Calculated properties

With HSE06 ΔSCF on r²SCAN geometries, we obtain for a Sc-for-Ga substitution paired with the F interstitial in wurtzite GaN in P63mc (charge -1, atom: N with 3 Ga at 1.90 to 1.97 Å and 1 Sc at 2.11 Å, 2.1 Å from the defect) (remark: such values missed their lab check) a N 1s BE shift vs. pristine crystal of -1.13 eV.

With HSE06 ΔSCF on r²SCAN geometries, we obtain for Si on B's site next to a vacancy of B in BN in F-43m (charge -2, atom: N with 2 B at 1.46 Å and 1 Si at 1.61 Å, 1.6 Å from the defect) (remark: such values missed their lab check) a N 1s BE shift vs. pristine crystal of -3.18 eV.

With PBEsol ΔSCF on r²SCAN+rVV10 geometries, we obtain for an N atom (in C12H31MoN4; bonded to C and Mo; one of 2 alike) of reacted Mo(NtBu)2(NMe2)2 (turned into C12H31MoN4 (with H from the slab, on O)) on Si(100)-(2×1) with one OH and one H coadsorbed on each dimer in a non-alternating arrangement along the row (coverage 0.42 per nm²) (remark: not checked against measurements; the surface is metastable, as it has a lower form; other products may be lower; less sure, as electrons probably drifted into a level that the hole pulls down) a core-level N 1s binding-energy shift (relative to N bonded to C and Mo in gaseous Mo(NtBu)2(NMe2)2) of -0.47 eV.

With HSE06 ΔSCF on r²SCAN geometries, we obtain for a Ga-for-In substitution paired with a N-for-O substitution in c-In2O3 (charge +1, on the In site with 6 O at 2.13 to 2.23 Å, atom: N with 1 O at 1.56 Å, 1 Ga at 1.92 Å and 2 In at 2.36 to 2.38 Å, part of the defect) (remark: such values missed their lab check) a N 1s core-level shift with respect to N_O in the -1 charge state of 3.07 eV.

Calculations on an N atom (bonded to 2 C and Zr, and to Ga of the surface; N-C 1.47 Å, N-Zr 2.35 Å, N-surface Ga 2.16 Å) of intact adsorbed ZrCp(NMe2)3 on a-InGaZnO4 with OH coverage of 6.9 nm⁻² (coverage 0.86 per nm²) with r²SCAN ΔSCF on r²SCAN+rVV10 geometries (remark: not checked against measurements; one small patch, and a learned potential made the glass; the surface is metastable, as it has a lower form; at best metastable, as a reacted form is lower) yield a N 1s BE shift relative to the average over 3 N atoms with 2 C and one Zr neighbor in free ZrCp(NMe2)3 molecules of 0.31 eV, an initial-state part of the N 1s shift (relative to N bonded to 2 C and Zr in gaseous ZrCp(NMe2)3, a mean over 3 such atoms) of 1.40 eV and a final-state (screening) part of the N 1s shift (relative to N bonded to 2 C and Zr in gaseous ZrCp(NMe2)3, a mean over 3 such atoms) of -1.09 eV.

Calculations on an N atom (in C8H24MoN4; bonded to 2 C and Mo, and to Si of the surface) of reacted Mo(NMe2)4 (inserted into a surface Si-O bond) on amorphous SiO2 bearing 4.1 fluorine atoms per square nanometer (coverage 0.69 per nm²) with r²SCAN ΔSCF on r²SCAN+rVV10 geometries (remark: not checked against measurements; one small patch, and a learned potential made the glass; the surface is metastable, as it has a lower form; other products may be lower) yield a ΔEB(N 1s) vs. N bonded to 2 C and Mo in gas-phase Mo(NMe2)4 of 1.96 eV, an initial-state part of the N 1s shift (relative to N bonded to 2 C and Mo in gaseous Mo(NMe2)4) of 2.12 eV and a final-state (screening) part of the N 1s shift (relative to N bonded to 2 C and Mo in gaseous Mo(NMe2)4) of -0.16 eV.

With HSE06 ΔSCF on r²SCAN+rVV10 geometries, we obtain for an N atom (in C9H24N3Zr; bonded to 2 C and Zr; accepting an H bond from O; one of 3 alike) of the adsorbed product of the step O-H* + Zr(NEtMe)4 → O-Zr(NEtMe)3* + HNEtMe on hydroxylated alpha-phase Al2O3 (0001) with 15.3 × 10¹⁴ bridging OH groups per cm² (coverage 0.73 per nm²) (remark: not checked against measurements; the product may have lower forms) a N 1s core-level shift with respect to N bound to 2 C and Zr in gaseous Zr(NEtMe)4 of -1.39 eV.

Calculations on an N atom (in C6H18N3Ti; bonded to 2 C and Ti) of the adsorbed product of the step O-H* + Ti(NMe2)4 → O-Ti(NMe2)3* + HNMe2 on hydroxylated bixbyite Y2O3(111), with 3.1 bridging OH per nm² (coverage 0.52 per nm²) with r²SCAN ΔSCF on r²SCAN+rVV10 geometries (remark: not checked against measurements; the product may have lower forms) yield a N 1s binding energy minus that of N bonded to 2 C and Ti in gas-phase Ti(NMe2)4 of -0.45 eV, an initial-state part of the N 1s shift (relative to N bonded to 2 C and Ti in gaseous Ti(NMe2)4) of 0.22 eV and a final-state (screening) part of the N 1s shift (relative to N bonded to 2 C and Ti in gaseous Ti(NMe2)4) of -0.67 eV.

Calculations on an N atom (bonded to 2 C and Si) of intact adsorbed SiH(NMe2)3 on bare anatase TiO2(101) (coverage 0.86 per nm²) with HSE06 ΔSCF on r²SCAN+rVV10 geometries (remark: not checked against measurements; at best metastable, as a reacted form is lower) yield a N 1s binding energy shift with respect to N bound to 2 C and one Si in gaseous tris(dimethylamino)silane of 0.63 eV.

With r²SCAN ΔSCF on r²SCAN+rVV10 geometries, we obtain for an N atom (in C4H13N2Si; bonded to 2 C and Si; accepting an H bond from N; one of 2 alike) of the adsorbed product of the step N-H* + SiH(NMe2)3 → N-SiH(NMe2)2* + HNMe2 on NH-terminated TiN(111) (1 ML of NH on the sites of the next N layer) (coverage 1.08 per nm²) (remark: not checked against measurements; an idealized termination; the product may have lower forms; the hole is probably overscreened in this small cell) a chemical shift ΔEb of the N 1s core level, vacuum-referenced by adding the adsorbate-free surface's work function, relative to N bound to 2 C and Si in an isolated HSi(NMe2)3 molecule of -1.75 eV and a final-state (screening) part of the N 1s shift (relative to N bonded to 2 C and Si in gaseous SiH(NMe2)3, after adding the adsorbate-free surface's work function) of -1.37 eV.

Calculations on an N atom (in C2H8NOSn; bonded to H, 2 C and Sn; donating an H bond to O) of the adsorbed product of the step (O)2Sn(NMe2)2* + H2O → (O)2Sn(NMe2)(OH)* + HNMe2 (earlier: Sn(NMe2)4 binds at O-H and loses NMe2 as HNMe2, then the grafted group loses NMe2 as HNMe2 to another O-H) on hydroxylated rutile SnO2(110) slab, 4.7 terminal OH and 4.7 μ-OH per nm² (coverage 0.78 per nm²) with PBEsol ΔSCF on r²SCAN+rVV10 geometries (remark: not checked against measurements; one NMe2 had taken a further hydrogen beforehand, which the equation doesn't show; the product may have lower forms) yield a XPS chemical shift of N 1s relative to nitrogen bonded to 2 C and Sn in gaseous tetrakis(dimethylamino)tin of 2.04 eV.

Calculations on an N atom (in C8H20N3W; bonded to 2 H and W) of the adsorbed product of the step N-W(NtBu)2(NMe2)* + NH3 → N-W(NtBu)2(NH2)* + HNMe2 (earlier: W(NtBu)2(NMe2)2 binds at N-H and loses NMe2 as HNMe2) on β-Si3N4 (0001) with surface densities of 6.0 nm⁻² for NH2 and 6.0 nm⁻² for NH (coverage 0.67 per nm²) with r²SCAN ΔSCF on r²SCAN+rVV10 geometries (remark: not checked against measurements; the product may have lower forms) yield a ΔEB(N 1s) relative to N bound to 3 H in NH3(g) of -2.94 eV, an initial-state component of the N 1s binding energy shift with respect to N coordinated by 3 H atoms in gaseous NH3 of -0.12 eV and a N 1s BE shift due to final-state effects, referenced to N with 3 bonded H neighbors in NH3 vapor of -2.82 eV.